DFT results

| formula | symmetry | functional | remark | formation energy from the elements [eV/atom] |
|---|---|---|---|---|
| tetragonal Fe3Co2Ni7 | #115 | PW91 | doubtful: it includes the strain energy of another functional's geometry | -0.1 |
| Al2NP | Ima2 | PET-OMat-S (machine-learned potential) | - | -0.7 |